Calculations on a-Te0.63Si0.37 with r2SCAN+rVV10 (remark: a learned potential made the glass) yield an electronic dielectric constant of 8.87 and a static dielectric constant of 12.6.
Calculations on a-Se0.51Sb0.24As0.17Te0.08 with r2SCAN+rVV10 (remark: a learned potential made the glass) yield an electronic dielectric constant of 10.2 and a static dielectric constant of 23.1.